Within r²SCAN, O interstitial in an amorphous In-Zn mixed oxide (In:Zn = 1:3 by moles of metal) (mean over sites, Fermi level at the conduction band minimum, against ½O₂) (remark: a learned potential made the glass; not checked against measurements, and a related check on crystals missed) is found to have a formation energy in charge state 0 of 0.66 eV and a formation energy in charge state -2 of -0.12 eV.

Within r2SCAN-D4/SMD//B3LYP-D4 with 12 explicit outer waters, the reaction [Sn(OH)₄(H₂O)₂] + C₆H₈O₇ ⇌ [Sn(C₆H₆O₇)(OH)₂(H₂O)₂] + 2 H₂O in aqueous solution (ligand, in any protonation state: citrate) (remark: not checked against measurements, and ωB97M-V/SMD's mean absolute error on binding constants is 1.8 log units) is found to have a log K value for the reaction at 25 °C of 4.7.

The reaction BH3(g) → BH2* + H* (dissociative adsorption; BH2 goes to the Ge atom and H to the Ga atom) at the two atoms of one dimer (bare Ge and bare Ga) on clean Ge(001)-(2×1) surface (surface cell area 2.56 nm²) was studied in r2SCAN+rVV10, where its zero-point vibrational contribution to the activation energy out of the adsorbed precursor state equals -0.08 eV, its zero-point vibrational energy (ZPVE) correction to the TS energy, relative to the separated reactants equals 0.01 eV, its ZPE shift of the initial-state adsorption energy (before reaction) equals 0.09 eV and its ZPE correction to the reaction energy, separated reactants → product equals 0.03 eV.

MoOF4 adsorbed on clean ruthenium (0001) surface (1.01 nm² surface unit cell) was studied in transition-state theory on rev-vdW-DF2//r2SCAN+rVV10 (remark: this method missed its lab check on desorption; the adsorbed molecule has a nearly broken bond), where its activation energy of non-dissociative desorption at 250 °C (Arrhenius) equals 1.74 eV, its decadic logarithm of the molecular desorption rate constant in s⁻¹ at 150 °C equals -3.2, its decadic logarithm of the molecular desorption rate constant in s⁻¹ at 250 °C equals 0.8, its decadic logarithm of the molecular desorption rate constant in s⁻¹ at 350 °C equals 3.5 and its decadic logarithm of the molecular desorption rate constant in s⁻¹ at 450 °C equals 5.4.

Within r2SCAN-D4//ωB97X-D3(BJ), gaseous GeCl3Br (name: bromotrichlorogermane) (remark: not checked against measurements) is found to have an adiabatic ionization energy of 10.63 eV, a VEA of 1.00 eV, an adiabatic EA of 2.22 eV and an anion VDE of 3.54 eV.

An O atom (bonded to 2 Ga and 1 Zn; 2.62 Å from the defect) at interstitial H (charge -1; as a hydroxyl; nearest metals Zn at 2.4 Å, Ga at 2.4 Å, Ga at 2.5 Å, Ga at 2.6 Å and In at 2.7 Å) in amorphous InGaZnO4 of low density (5.53 g/cm³) was studied in r²SCAN (remark: not checked against measurements; a learned potential made the glass; metals trap two of the electrons, and in HSE06 such forms are almost never as stable as charge +1; includes a lasting rearrangement of the glass; without the cell's charged background, about 0.2 eV higher per unit of positive charge; with the core hole its sign may differ), where its ΔE_B(O 1s, initial state) with respect to the pristine-film O average equals -0.30 eV and its initial-state oxygen 1s core-electron binding energy minus that of the same atom without the defect equals -0.19 eV.

Ce-doped monoclinic (P21/c) HfO₂ with 12.5% of the cation sites substituted, the dopants filling adjacent cation planes in turn, normal to the polar phase's c axis (Hf₂₈Ce₄O₆₄ supercell, cell shape and volume relaxed to zero stress) was studied in DFT-LDA, where its mean static dielectric constant at fixed strain equals 19.2, its lowest principal static dielectric constant at constant strain equals 16.1, its ε_2^S (static, ε_1^S ≤ ε_2^S ≤ ε_3^S, principal values) equals 19.8 and its largest principal static relative permittivity ε^S equals 21.7.

Within r2SCAN+rVV10, the reaction Et2S → C4H9S* + H* (by C-H scission, with the H going to the surface's N; Et2S = diethyl sulfide) on bare TiN(100) (1.16 nm² cell) (remark: this method missed its lab check on barriers) is found to have a reaction barrier from the adsorbed state of 1.22 eV and a transition-state energy relative to the separated reactants of 0.15 eV.

one Ga atom on free-standing graphene with a divacancy whose 4 rim atoms each carry one H (where it lands) was studied in r2SCAN+rVV10, where its Q_B(Ga) equals 0.53 e, its Hirshfeld spin population of Ga, N↑ − N↓ equals 0.15 μB, its total spin magnetic moment equals 1 μB and its d_min(Ga–C) equals 2.41 angstrom.

Within HSE, O(C) in C (carbon) (space group Fd3̄m) (most stable configuration of each charge state) is found to have a relaxation volume in charge state +1 with the Fermi level at the valence band maximum of 2.6 Å3, a trace of the relaxation volume tensor for q = +1, E_F at the CBM of 3.5 Å3, a strain derivative of the defect formation energy, dE_f/dε, for biaxial tension in the (001) plane, q = +1, E_F at the VBM of -135 meV/%, a lowest slope of formation energy vs. tensile strain among defect orientations, uniaxial stress along [110], charge +1, Fermi level at the valence band maximum of -143 meV/% and a maximum strain derivative of the defect formation energy over orientations, uniaxial tension along [110], charge state +1, Fermi level at the VBM of 10 meV/%.

Within rev-vdW-DF2//r2SCAN+rVV10, the reaction SiH2Cl* + H* → SiH2* + HCl(g) (elimination from an adsorbed fragment; the group's Cl leaves with the other site's H) at two neighbouring atoms of a step's edge (Si-SiH2Cl and Si-H) on Si(001)-(2×1):H surface with SB steps of the nonrebonded type, bare only at the reaction site (surface cell area 4.73 nm²) (remark: not checked against measurements; a lower path may exist; the path's product lies well above the lowest) is found to have an energy barrier of the reverse surface reaction, from adsorbed products of 0.04 eV and a max(E_j − E_i) over all states i and later states j of the reaction path, including the desorbed state of 3.01 eV.

Within HSE06 on r2SCAN geometries, an In atom (neighbours O at 2.12, 2.16, 2.22, 2.24 and 2.35 Å; nearest metal Zn at 3.05 Å; 1.95 Å from the defect) with the most spin in its sphere at an O vacancy (charge +1; the missing O was bonded to 1 In and 2 Zn; nearest metals In at 2.0 Å, Zn at 2.0 Å, Zn at 2.5 Å, In at 3.4 Å and In at 3.4 Å) in amorphous In-Ga-Zn-O (In:Ga:Zn = 1:3:2) (remark: not checked against measurements; a learned potential made the glass; this method's Ga and In couplings were 30 to 70% too small in two measured radicals; the isotropic part lacks core polarization; this form is never the stable one in HSE06) is found to have an isotropic hyperfine parameter a for In-115 of 3431 MHz, a ¹¹⁵In hyperfine interaction along the principal axis of weakest coupling of 3344 MHz, a ¹¹⁵In A-tensor principal value (middle by absolute value) of 3346 MHz and a principal ¹¹⁵In hyperfine coupling constant of greatest magnitude of 3604 MHz.

Within scalar-relativistic r2SCAN, an isolated system of one neutral calcium atom and one neutral rhodium atom (lowest of the calculated electronic states) is found to have a HOMO energy at 1.2 Å of -3.06 eV, a HOMO energy at 1.3 Å of -2.97 eV, a HOMO energy at 1.4 Å of -2.94 eV, a HOMO energy at 1.5 Å of -2.99 eV, a HOMO energy at 1.6 Å of -3.09 eV and a HOMO energy at 1.8 Å of -3.34 eV.

the aqueous cleavage of the Si-Si bond of SiH(OSiH3)(SiH3)-SiH3 (a cluster model of silicon's native oxide) by water (+3 explicit H2O, pure H2O, associative) was studied in ωB97M-V/C-PCM//B3LYP-D4 (remark: this method missed its lab check), where its G_rel of the reactant complex (RC) at 25 °C, with the infinitely separated reactants set to zero equals 30.0 kJ mol⁻¹, its ΔG‡(TS1) vs. separated reactants (Si–O formation, 25 °C) equals 90.1 kJ mol⁻¹, its Gibbs free energy of the first intermediate (adduct) relative to the separated reactants at 25 °C equals 86.8 kJ mol⁻¹, its Gibbs free energy of the second intermediate (adduct) relative to the separated reactants at 25 °C equals 100.6 kJ mol⁻¹, its Gibbs energy of the third transition state relative to the separated reactants (Si-Si breaks and 2 H transfers, 25 °C) equals 118.2 kJ/mol and its ΔG of the product complex vs. separated reactants (25 °C) equals -77.7 kJ mol⁻¹.

The reaction O-H* + GaCl3 → O-GaCl2* + HCl at a full inhibitor layer of (dimethylamino)trimethylsilane (bound by SiMe3(NMe2) + H* → SiC3H9* + C2H7N; 2.7 per nm²) on OH-terminated amorphous Al₂O₃ (7.2 OH nm⁻²) (1.11 nm² surface unit cell) was studied in ωB97M-V//r2SCAN+rVV10 (remark: not checked against measurements; one patch of a glass that a learned potential made; the slab has a lower form), where its transition-state energy relative to the separated reactants equals -0.15 eV, its reaction barrier from the adsorbed state equals 1.30 eV, its inhibitor-induced shift in transition-state energy (inhibited minus uninhibited surface, each at its best site) equals 0.76 eV, its energy of the adsorbed products relative to the separated reactants equals -0.62 eV and its energy of the separated products relative to the separated reactants equals -0.30 eV.

V(Si) in hafnon (hafnium(IV) silicate) (charge -3, spin 1/2, about Cs symmetry, nucleus: Hf with 8 O at 2.05 to 2.26 Å, 2.05 Å from the atom with the most spin) was studied in PBEsol on HSE06 geometries (remark: this charge is never the stable one; the isotropic part lacks core polarization), where its A_iso(¹⁷⁷Hf) equals -7.21 MHz and its ¹⁷⁷Hf anisotropic hyperfine parameter b (A∥ = a + 2b) equals 2.47 MHz.